Calculated properties

With HISS, we obtain for H-containing O_C complex near the SiO2/4H-SiC(11-20) interface (2.5 Å into the 4H-SiC from interface 1) (remark: one site in one model; shallow levels aren't counted; includes a wider rearrangement of the stack) a trap charge state in equilibrium with EF at Ev of 4H-SiC of 2 e and a stable charge state for EF at the 4H-SiC conduction band minimum of -1 e.